Ca2SiTe4 (P2/m) by PBEsol → volume per atom 29.4 A^3/atom
SrGe2P2 (R-3m), under uniaxial strain of -1.5% in the [0001] direction by r2SCAN+rVV10 → volume per atom 21.6 A^3/atom